Simulation summary

crystal; space group; case; theory; remark; result
4H-silicon carbide; P63mc, no. 186; mercury at the silicon position (Hg_Si), 4H polytype, charge 0, spin 1, on the hexagonal site of Si, about Cs symmetry, nucleus: C with 3 Si at 1.84 to 1.85 Å and 1 Hg at 2.21 Å, with the most spin; hybrid DFT (HSE06); -; "¹³C Fermi contact term a 17.2 MHz; dipolar part of the ¹³C hyperfine interaction, (A∥ − A_iso)/2 19.3 MHz; Voronoi spin population of the atom 0.420 electrons; s-orbital spin population in the atom's PAW sphere 0.012 electrons; PAW-sphere p spin population of the atom 0.226 electrons"
HCl-mediated Y–O bond scission in the Y2O3 model cluster Y(OH)2(H2O)-OY(OH)2(H2O) in water; -; +3 explicit H2O, 1 M etchant in already associated form, alternative to the lowest route found, entering ligand binds the metal first; ωB97M-V/C-PCM//B3LYP-D4; "this method missed its lab check; the metal has fewer neighbors than in many solids, so may react far more easily than its film; the metal may hold too few waters; ωB97M-V's barriers on metals are below measured ones; forms with a further bridge, which can be much lower, were left out"; Gibbs free energy of activation ΔG‡ at 25 °C for the greatest climb from the reactants or any previously reached minimum 82.9 kJ/mol
ruthenium; P63/mmc, no. 194; ordered alloy with tin at a site fraction x = 1/16 on the ruthenium sublattice, neutral Ru15Sn supercell, space group P-6m2, uniaxial tension along [0001], all other stress components relaxed; DFT (r2SCAN); run without spin, though a magnetic state lies lower at the highest stress; "interatomic distance for the most elongated Ru–Ru neighbor pair under 10% tensile strain 2.886 Å; interatomic distance for the most elongated Ru–Ru neighbor pair under 11.2% tensile strain 2.955 Å; interatomic distance for the most elongated Ru–Ru neighbor pair under 12.5% tensile strain 3.010 Å; interatomic distance for the most elongated Ru–Ru neighbor pair under 15% tensile strain 3.106 Å; interatomic distance for the most elongated Ru–Ru neighbor pair under 17.5% tensile strain 3.192 Å"
(2×1)-reconstructed Si(100) surface with each dimer atom capped by one F; -; "surface F atom (bonded to Si, and to Al of the adsorbate; level with the adsorbate-free surface's top heavy atom) beside intact adsorbed AlMe2(OiPr), surface concentration Γ = 0.85 nm⁻²"; HSE06 ΔSCF on r2SCAN+rVV10 geometries; "its lab check passed, but had no case like this; at best metastable, as a reacted form is lower"; F 1s core-level binding energy (CLBE, from the surface's pre-adsorption vacuum level, aligned to one measured peak) 693.14 eV
aqueous reaction Si(OH)3-OH + HF2⁻ (Si–O bond scission); -; with 2 extra explicit water molecules and 1 M etchant, via an associative route; r2SCAN-D4/SMD//B3LYP-D4; this method missed its lab check; "complexation free energy at 25 °C (reactant complex minus separated reactants) -3.1 kJ/mol; ΔG of TS1 for Si-F bond formation at 25 °C with respect to the separate reactants 43.5 kJ/mol; G(adduct intermediate) − G(separated reactants) at 25 °C 22.1 kJ/mol; ΔG(separated reactants → TS2) for Si–O bond cleavage with transfer of hydrogen at 25 °C 36.0 kJ/mol; product-complex free energy at 25 °C, referenced to the free reactants -13.9 kJ/mol"
an extra P atom in amorphous Ni60Nb40; -; relaxed from the largest voids, mean over sites; DFT (r2SCAN); a learned potential made the glass; "net Bader charge on P at the saddle point of the lowest-barrier jump -0.89 e; Bader volume of P at the transition state of the easiest hop 14.5 Å³; magnetic moment of P at the easiest hop's saddle 0 μB; nearest-neighbour distance of P at the saddle point of the lowest-barrier hop 2.10 Å"
Zr2Al2O7 (amorphous); -; reaction Zr-O + NH3 → Zr-NH2 + H-O of one molecule with one Zr-O bond, one typical site: 2.02 Å bond, attacked Zr with 7 O neighbors, leaving O with 1 Al and 2 Zr neighbors, angles to the bond 106° and 121°; rev-vdW-DF2 on r2SCAN+rVV10 geometries; "not checked against measurements; a learned potential made the glass; other bonds change too; the search is unsure in glasses with a metal; includes a lasting rearrangement of the glass"; ΔE(free molecule + empty glass → pre-reaction complex) 3.01 eV
Al(N(CH3)2)I2 adsorbed on Al/Cu-terminated η2-CuAl(001) (axes b < c < a); -; -; optB88-vdW//rev-vdW-DF2; the same calculation in rev-vdW-DF2 missed its lab check on binding energies; "Gibbs free energy change on adsorption (harmonic) at 200 °C and 10 Pa -1.40 eV; Gibbs free energy change on adsorption (harmonic) at 300 °C and 10 Pa -1.10 eV; Gibbs free energy change on adsorption (harmonic) at 400 °C and 10 Pa -0.81 eV"
H2O* + F* -> HF* + OH* on Al/Cu-terminated θ CuAl2 (101); -; -; r2SCAN+rVV10//rev-vdW-DF2; "the same calculation in rev-vdW-DF2 missed its lab check; a lower minimum lies just before the saddle"; E_act vs. separately adsorbed reactants 0.76 eV
amorphous In-Ga-Zn-O (In:Ga:Zn = 3:2:1); -; "O atom (of a hydroxyl; neighbours Ga at 1.87 Å (which has 4 O), In at 2.18 Å (6 O); H at 1.028 Å; 1.03 Å from the defect) at interstitial H (charge +1; as a hydroxyl; nearest metals Ga at 2.3 Å, Zn at 2.5 Å, Ga at 2.7 Å, In at 2.7 Å and Ga at 3.0 Å)"; DFT (r2SCAN); "not checked against measurements; a learned potential made the glass; without the cell's charged background, about 0.2 eV higher per unit of positive charge; with the core hole its sign may differ"; "initial-state chemical shift of the O 1s binding energy from its mean in the defect-free film 0.50 eV; defect-induced initial-state shift in the O 1s binding energy of the same atom 0.51 eV"
mixed adlayer of H2S, SH and H on sphalerite-structure ZnS(110), formed by adsorbing one molecule per top-layer Zn and dissociating a third of the molecules; -; "band of the S-H stretch of weakly hydrogen-bonded SH2 bonded to Zn (the highest in wavenumber of 3 such; one mode per cell) at the reacting site before the step S-H* + SiMe3(NMe2) → S-SiMe3* + HNMe2, simulation cell of 1.2 nm²"; DFT (PBEsol); not checked against measurements; infrared intensity per cell for polarization perpendicular to the surface 12 km/mol
amorphous In-Ga-Zn-O (In:Ga:Zn = 1:1:2); -; "O atom (neighbours Ga at 1.88 Å (which has 4 O), Ga at 1.91 Å (3 O), Zn at 2.01 Å (4 O); 5.33 Å from the defect) at an O vacancy holding one H (charge 0; as H on metal; the missing O was bonded to 2 Ga and 1 Zn; nearest metals Ga at 1.5 Å, Zn at 2.0 Å, In at 3.0 Å, Zn at 3.2 Å and Zn at 3.3 Å)"; LAK on r2SCAN geometries; "not checked against measurements; a learned potential made the glass; this form is never the stable one in HSE06"; "isotropic ¹⁷O hyperfine constant a_iso -102 MHz; smallest-magnitude principal value of the ¹⁷O hyperfine tensor -93.0 MHz; ¹⁷O hyperfine principal value (intermediate in magnitude) -93.0 MHz; ¹⁷O hyperfine principal value (largest in magnitude) -121 MHz"
amorphous In-Zn oxide (In:Zn = 1:5); -; "O atom (neighbours Zn at 1.94 Å (which has 4 O), Zn at 1.99 Å (4 O), In at 2.11 Å (5 O), In at 2.30 Å (5 O); 2.43 Å from the defect) at an O vacancy holding one H (charge +1; as H on metal; the missing O was bonded to 2 In and 2 Zn; nearest metals Zn at 2.0 Å, In at 2.2 Å, Zn at 2.3 Å, In at 2.4 Å and In at 2.8 Å)"; DFT (r2SCAN); "not checked against measurements; a learned potential made the glass; without the cell's charged background, about 0.2 eV higher per unit of positive charge; with the core hole its sign may differ"; "initial-state chemical shift of the O 1s binding energy from its mean in the defect-free film 0.42 eV; defect-induced initial-state shift in the O 1s binding energy of the same atom 0.70 eV"
aqueous [Fe(C6H6NO6)(H2O)2] complex; -; "octahedral, sextet, ligand bound by 1 amine N and 3 carboxyl O; ligand, in any protonation state: nitrilotriacetate"; ωB97M-V/SMD//B3LYP-D4 with 12 explicit outer waters; -; net IAO charge on the outer-sphere waters 0.06 e
Ga at the Σ3 (112)[1-10] symmetric tilt grain boundary in fcc Cu; -; substituting for Cu 2.5 Å from the boundary plane, one solute atom per 0.63 nm²; DFT (r2SCAN); this method missed its lab check; E_seg relative to a substitutional site in bulk Cu (negative if bound) -0.02 eV
Ti in the Σ19 (331)[1-10] symmetrical tilt grain boundary of fcc Al; -; taking the place of aluminum atoms, 2.88 solute atoms per square nanometre; PBEsol + Landauer transport; "the same calculation in r2SCAN missed its lab check on pure metals' clean boundaries; may not be converged"; "ΔγGB (specific resistance change from the clean GB) 0.268 fΩ m²; area-normalized resistance 0.606 fΩ m²; average electron reflection coefficient 46.9 %; Landauer conductance divided by cross-sectional area 0.7733 ×10¹⁵ S/m²"
arsenic dangling bond (backed by two gallium atoms and one indium atom) with added chlorine near the interface of In0.5Ga0.5As(110) with Al2O3; -; 1.0 Å into In0.5Ga0.5As from interface 2, bottom In0.5Ga0.5As (110) face / Al2O3; hybrid DFT (HSE06); "one site in one model; the passivant also bonds to other atoms"; "total spin magnetisation in charge state 0 0.00 μB; distance from the Cl atom to its nearest bonded neighbor, As, in the 0 charge state 2.239 Å; IAO charge on the chlorine atom (q = 0) -0.04 e"
Sn diffusion along the coincidence interface of Cu(111) with C-terminated 3C-SiC(-1-1-1); -; near-coincidence 13:9 cell, rotated through 13.9°, SiC layer under -1.4% and -1.4% in-plane strain; DFT (r2SCAN); "this method missed its lab check; an idealized interface"; "migration energy of the Sn–vacancy pair on Cu sites along [-101] 1.30 eV; migration energy of the Sn–vacancy pair on Cu sites along [1-21] 1.30 eV"
bare anatase-phase TiO2 (101) substrate; -; C atom (bonded to H and 2 C, and to Ti of the surface) of intact adsorbed pyrrole, surface concentration Γ = 0.86 nm⁻²; PBEsol ΔSCF on r2SCAN+rVV10 geometries; -; C 1s core-level binding energy (CLBE, from the surface's pre-adsorption vacuum level, aligned to one measured peak) 289.57 eV
Ca at the Σ5 (001) twist grain boundary in bcc Mo; -; substituting for Mo 1.7 Å from the boundary plane, one solute atom per 0.99 nm²; DFT (r2SCAN); this method missed its lab check; E_seg relative to a substitutional site in bulk Mo (negative if bound) -0.95 eV
the reaction Ir(CH2CHCH2)(CO)2* → Ir(CH2CHCH2)(CO)* + CO* on Ir(100); -; -; optB88-vdW//rev-vdW-DF2; the same calculation in rev-vdW-DF2 missed its lab check; activation energy (Ea) relative to the adsorbed reactant state 0.05 eV
amorphous In-Ga-Zn oxide (In:Ga:Zn = 1:4:1); -; "O atom (neighbours Ga at 1.84 Å (which has 4 O), Ga at 1.89 Å (4 O), Ga at 1.94 Å (4 O); 2.73 Å from the defect) at an O vacancy (charge +1; the missing O was bonded to 2 Ga and 1 Zn; nearest metals Ga at 1.7 Å, Zn at 1.7 Å, Ga at 2.9 Å, Ga at 3.1 Å and Ga at 3.3 Å)"; HSE06 on r2SCAN geometries; "a learned potential made the glass; this form is never the stable one in HSE06"; "s-orbital spin population in the atom's PAW sphere 0.008 electrons; atomic p spin population (PAW sphere) 0.039 electrons"
amorphous In-Ga-Zn-O (In:Ga:Zn = 1:2:1); -; "O atom (bonded to 2 Ga and 1 Zn; to 3 Ga and 1 Zn without the defect; 3.03 Å from the defect) at an O vacancy holding one H (charge +1; as H on metal; the missing O was bonded to 2 Ga and 1 Zn; nearest metals Ga at 1.6 Å, Zn at 2.6 Å, Ga at 2.7 Å, Ga at 2.9 Å and Ga at 3.1 Å)"; DFT (r2SCAN); "such values missed their lab check; a learned potential made the glass"; "NQCC C_Q for ¹⁷O 5.06 MHz; EFG asymmetry parameter η 0.04"
elementary step Ta(CH3)3Cl2* → Ta(CH3)3Cl* + Cl* on the Al-terminated (110) surface of Al3Ta at a preadsorbed Al coverage of 17.2 nm⁻²; -; A = 1.4 nm²; RPBE//rev-vdW-DF2; -; transition-state energy referenced to the vapor-phase reactant 0.97 eV